First-principles data

amorphous Ga-Zn oxide (Ga:Zn = 1:5), O atom (bonded to 4 Zn; 2.91 Å from the defect) at an O vacancy holding one H (charge -1; as H on metal; the missing O was bonded to 4 Zn; nearest metals Zn at 1.6 Å, Zn at 1.7 Å, Zn at 1.7 Å, Zn at 2.2 Å and Zn at 3.5 Å) | r²SCAN (remark: such values missed their lab check; a learned potential made the glass; metals trap two of the electrons, and in HSE06 such forms are almost never as stable as charge +1) | quadrupole coupling C_Q of ¹⁷O -1.98 MHz | field-gradient asymmetry η 0.57
clean InAs(001)-(2×4)β2, reaction In(CH3)3(g) → In(CH3)2* + CH3* (dissociative adsorption) at the two atoms of one dimer (bare As and bare As), the dimer is a top one, 2.96 nm² cell | r2SCAN+rVV10 | In-As distance at the transition state (a bond that the reaction forms) 4.39 Å | C-As distance at the transition state (a bond that the reaction forms) 2.36 Å | In-C distance at the transition state (a bond that the reaction breaks) 2.62 Å | lower bound on the transition state's imaginary frequency 162 cm-1
Si0.5Ge0.5(100), dimers OH-terminated on Si and H-terminated on Ge, alternating sides along the row, band of the symmetric C-H stretch of CH3 bonded to N (6 modes per cell) at the reacting site after the step O-H* + Hf(NMe2)4 → O-Hf(NMe2)3* + HNMe2, 1.2 nm² cell | rev-vdW-DF2 (remark: one random arrangement of the alloy; the product may have lower forms) | mean length of the stretching bonds 1.111 Å
hexagonal La2O3 (P-3m1), F on O's site next to Zr on La's site, charge -1, spin 1/2, on the O site with 6 La at a mean 2.73 Å, about C1 symmetry, nucleus: La with 7 O at 2.31 to 2.78 Å, 6.68 Å from the atom with the most spin | PBEsol on HSE06 geometries (remark: the cell is far too small for this state; the isotropic part lacks core polarization) | isotropic ¹³⁹La hyperfine coupling a 21.2 MHz | axial ¹³⁹La hyperfine coupling b (A∥ = a + 2b) -0.35 MHz
diamond-cubic Ge (Fd-3m), C on Ge's site next to N on Ge's site, net spin 1 μB at charge -2 and 0 μB at charge -3 | HISS (remark: it has rearranged away from the named sites; one charge is never the lowest (negative U); such values missed their lab check) | vertical emission energy if radiative (electron capture at charge -2) 0.09 eV | vertical photoionization energy (electron release from charge -3) 0.36 eV | vertical emission energy if radiative (hole capture at charge -3) 0.70 eV | vertical photoionization energy (hole release from charge -2) 0.97 eV
interstitial Fe in amorphous InGaZnO4, charge +3, Fermi level at mid-gap, mean over cells' lowest sites | r2SCAN+rVV10 on r2SCAN geometries (remark: not checked against measurements; a learned potential made the glass) | solution energy (against bulk Fe) -2.74 eV | solution energy (against a free Fe atom) -7.63 eV
amorphous In-Ga-Zn oxide (In:Ga:Zn = 3:1:1), Zn atom (bonded to 4 O; 3.51 Å from the defect) at an O vacancy with one H 3.4 Å away (charge -1; as H on metal; the missing O was bonded to 2 In, 1 Ga and 1 Zn; the metals nearest to the vacant site are In at 1.9 Å, In at 1.9 Å, In at 2.5 Å, Zn at 2.5 Å and Ga at 3.3 Å) | LAK on r2SCAN geometries (remark: such values missed their lab check; a learned potential made the glass; metals trap two of the electrons, and in HSE06 such forms are almost never as stable as charge +1) | quadrupole coupling C_Q of ⁶⁷Zn 7.7 MHz
bare TiO2 anatase (101) surface, Cl atom (bonded to Ti, and to Ti of the surface; one of 3 alike) of intact adsorbed TiCl4, coverage 0.86 per nm² | r2SCAN ΔSCF on r2SCAN+rVV10 geometries (remark: its lab check passed, but had no case like this) | core-level Cl 2p3/2 binding energy (from the vacuum level of the adsorbate-free surface, calibrated to one measured line) 203.68 eV
MgZnSe2 (P-4m2), sodium dopant on a magnesium site (Na_{Mg}), an ordered alloy, in the growth that favours it most, with chemical potentials relative to the elements of -1.92 eV for Na and -2.87 eV for Mg | r2SCAN+rVV10 with HSE06 band edges + a polaron self-interaction correction (remark: not checked against measurements) | formation energy with Fermi level at valence band top (charge 0) 1.31 eV
protolysis reaction AlH(CH3)2(g) + CH3CH(CH3)OH(g) → Al(CH3CH(CH3)O)(CH3)2(g) + H2(g) | PBE0-D3(BJ)//ωB97X-D3(BJ) | reaction enthalpy at 298 K -126.7 kJ/mol
bare AlN(10-10), ordered monolayer of the carboxylic acid C9H18O2 (R-COOH → RCOO* + H*, R = octyl, H* on a surface anion) | BEEF-vdW on rev-vdW-DF2 geometries (remark: this kind of calculation missed its lab check) | packing density with the lowest energy per molecule (out of 2.59, 3.24 and 4.32) 3.24 molecules/nm²
a-SiOₓ (x = 1.75, Si40O70 model), reaction Si-O + HBr → Si-Br + H-O of one molecule with one Si-O bond, at one 1.63 Å bond picked as typical, with the attacked Si bonded to 3 O and 1 Si, and the leaving O to 2 Si at an angle of 147° to the bond | transition-state theory on r2SCAN+rVV10 (remark: not checked against measurements; the glass is a bond-switching model; the attacked bond doesn't fully break; a higher saddle may lie on the way; no tunnelling or back reaction) | log10 of the prefactor in s⁻¹ (including the zero-point term, 25 °C) 13.7 | log10 of the rate constant in s⁻¹ (once the molecule is beside the bond, 400 °C) 7.6 | log10 of the rate per bond in s⁻¹ (in equilibrium with the gas at 1 bar, 400 °C) -6.5 | log10 of the prefactor in s⁻¹ (including the zero-point term, 400 °C) 13.2 | log10 of the rate constant in s⁻¹ (once the molecule is beside the bond, 900 °C) 9.8 | log10 of the rate per bond in s⁻¹ (in equilibrium with the gas at 1 bar, 900 °C) -1.4
*HfNBr3 + *H → *HfNBr2 + *HBr on the mixed Hf/N-terminated HfN(100) surface | optB88-vdW//rev-vdW-DF2 (remark: the same calculation in rev-vdW-DF2 missed its lab check; freeing the products takes more than this barrier; a much lower path may exist; the path's real top is probably higher; only an estimate, as no saddle converged; a reactant or product has no intact minimum) | activation barrier from the separately adsorbed reactants 2.86 eV
a Si dangling bond (backed by three Si) near the interface of SiO2 on Si(001) (model 3), 0.8 Å into the Si from interface 2, total charge 0, reaction: Si• + HF → Si-F + H | HISS (remark: one path at one site in one model; the released atom ends up bonded, not free; the products have a lower arrangement; not checked against measurements) | energy of the final state relative to the neutral dangling bond alone and HF in the gas -0.29 eV
lanthanum- and fluorine-doped tetragonal Hf0.5Zr0.5O2 (space group P42/nmc) with La on 3.12% of the cation sites and F on 1.56% of the anion sites, stress-free, one quasi-random Zr16Hf15LaO63F cell | r2SCAN+rVV10 (remark: this method missed its lab check) | energy relative to the polar Pca21 phase 49.6 meV per formula unit
ScAl (Pm-3m), silicon diffusing by the vacancy mechanism, starting from Si on Sc's site and a vacancy of Sc, whose lowest pair has Si moved to Al's site | r²SCAN | Bader charge of Si (at the transition state) -2.02 e | magnetic moment of Si (at the transition state) 0 μB | relaxation volume (at the transition state) -12.3 Å³ | shortest Si-Al distance (at the transition state) 2.57 Å | shortest Si-Sc distance (at the transition state) 2.87 Å
amorphous In-Ga-Zn oxide (In:Ga:Zn = 1:3:2), Zn atom (bonded to 5 O; to 4 O without the defect; 3.53 Å from the defect) at an O vacancy holding one H (charge +1; as H on metal; the missing O was bonded to 2 Ga and 1 Zn; nearest metals Ga at 1.8 Å, Zn at 2.0 Å, Ga at 2.8 Å, Zn at 3.3 Å and Ga at 3.5 Å) | r²SCAN (remark: not checked against measurements; a learned potential made the glass; includes a lasting rearrangement of the glass; without the cell's charged background, about 0.2 eV higher per unit of positive charge; with the core hole its sign may differ) | initial-state Zn 1s binding-energy shift (relative to its element's mean in the defect-free film) 0.34 eV | initial-state Zn 1s binding-energy shift (relative to the same atom without the defect) 0.15 eV
reaction Co(acac)2* → Co(acac)* + acac* on Si-terminated CoSi2(111) precovered with 5.4 Cl per nm², 1.49 nm² cell, acac: acetylacetonate | harmonic transition-state theory on optB88-vdW//rev-vdW-DF2 (remark: the same calculation in rev-vdW-DF2 missed its lab check on clean surfaces' barriers; a lower path may have been missed; DFT didn't follow the whole path; may be too fast, as any rise to the separated fragments isn't counted) | log10 of the forward rate constant in s⁻¹ (200 °C) 10.9 | log10 of the forward rate constant in s⁻¹ (300 °C) 11.3 | log10 of the forward rate constant in s⁻¹ (400 °C) 11.7 | log10 of the reaction probability per collision from the gas (300 °C, if the layer doesn't block it) 0.0
F adsorbed on Al/Ir-terminated IrAl(110), the most weakly bound atom of an adsorbed layer of 5.9 F atoms/nm² (3 per cell), with the others left on the surface, most stable site | rev-vdW-DF2 | height of F above the clean surface's top atoms 2.31 Å | distance from F to the nearest Al 1.69 Å | distance from F to the nearest other F of the layer 4.57 Å | Bader charge of F -0.84 e
initially bare Mo(211), after adsorbing 16.5 N per nm², reaction NH3(g) → N(surface) + 3/2 H2(g), 0.97 nm² cell | rev-vdW-DF2//r2SCAN+rVV10 (remark: r2SCAN+rVV10 missed its lab check; a rebuilt layer, which a real surface needn't reach; its electronic state is in doubt; r2SCAN+rVV10's magnetism here may be an artefact) | mean reaction energy (from zero up to this coverage) -0.45 eV
clean (110) surface of InP, O atom (bonded to P of the surface) of adsorbed atomic O, coverage 0.68 per nm² | r2SCAN+rVV10 | bond length O-P (to the surface) 1.51 Å | height above the adsorbate-free surface's top heavy atom 1.0 Å
Nb_3 on single-layer MoTe2, lowest form found, unreacted with the surface | GGA-PBEsol (remark: the same calculation in r2SCAN+rVV10 missed its lab check; rests on an intact structure that is metastable against reacting with the surface) | binding energy per atom against isolated adatoms (positive if bound) 1.94 eV | energy to detach one atom as an isolated adatom 3.53 eV
amorphous InGaZnO4 (cooled at 270 K/ps), In atom (neighbours O at 2.09, 2.13, 2.17, 2.32 and 2.44 Å; H at 1.79 Å; nearest metal Ga at 2.98 Å; 1.79 Å from the defect) at an O vacancy holding one H (charge 0; as H on metal; the missing O was bonded to 2 In and 1 Ga; nearest metals Ga at 1.9 Å, In at 2.3 Å, Zn at 2.7 Å, In at 2.7 Å and In at 3.6 Å) | LAK on r2SCAN geometries (remark: not checked against measurements; a learned potential made the glass; it may ionize in a larger cell; the isotropic part lacks core polarization; this form is never the stable one in HSE06) | isotropic ¹¹⁵In hyperfine coupling 56.0 MHz | principal ¹¹⁵In hyperfine value (smallest in size) 48.5 MHz | principal ¹¹⁵In hyperfine value (middle in size) 50.9 MHz | principal ¹¹⁵In hyperfine value (largest in size) 68.7 MHz
amorphous Ga-Zn-O with Ga:Zn = 2:1, O atom (neighbours Ga at 1.84 Å (which has 5 O), Ga at 1.86 Å (4 O), Ga at 1.96 Å (3 O); 2.85 Å from the defect) at an O vacancy (charge 0; the missing O was bonded to 3 Ga; nearest metals Ga at 1.5 Å, Ga at 1.9 Å, Ga at 2.2 Å, Ga at 3.1 Å and Zn at 3.4 Å) | r²SCAN (remark: such values missed their lab check; a learned potential made the glass; includes a lasting rearrangement of the glass) | quadrupole coupling C_Q of ¹⁷O 6.10 MHz | field-gradient asymmetry η 0.15